{"formula": "RuCoCu2", "sg": "P4/mmm", "case": "(110) surface, 5.3 Å film", "xc": "HSE06", "remark": "doubtful", "work function Φ [eV]": 4.3}
{"formula": "AgCu₃", "sg": "P4/mmm", "case": "(110) face, t_film = 9.5 Å", "xc": "HSE06", "remark": "doubtful", "work function Φ [eV]": 4.2}
{"formula": "BaSr₂Ag₆", "sg": "P6/mmm", "case": "(10-10) face, t_film = 7.1 Å", "xc": "LDA", "remark": "doubtful", "work function Φ [eV]": 3.1}
{"formula": "Ta₆VFe", "sg": "I4/mmm", "case": "(100) face, t_film = 11.2 Å", "xc": "GAM", "work function Φ [eV]": 4.5}
{"formula": "TaNbMo₂", "sg": "P4/mmm", "case": "(110) face, t_film = 6.8 Å", "xc": "PBEsol", "work function Φ [eV]": 4.7}
{"formula": "ZrTi₄Mn", "sg": "C2/m", "case": "(110) face, t_film = 7.8 Å", "xc": "optPBE-vdW", "remark": "doubtful: the cells may differ in a second way, such as a distortion that only some of them made, so their differences needn't come from the stated change", "work function Φ [eV]": 3.9}
{"formula": "LaPd₂Sn₂", "sg": "C2/m", "case": "(010) face, t_film = 13.6 Å", "xc": "HSE06", "work function Φ [eV]": 4.0}
{"formula": "ScNi₂Ge₃", "sg": "I4/mmm", "case": "(001) face, t_film = 11.9 Å", "xc": "PBEsol", "work function Φ [eV]": 5.0}